{"formula": "Li4B3C5", "sg": "Pmm2", "xc": "r²SCAN", "ratio of the highest to the lowest resistivity by direction in r2SCAN": 14.13, "rise of the phonon-limited resistivity with temperature at 300 K [% per K]": 0.697}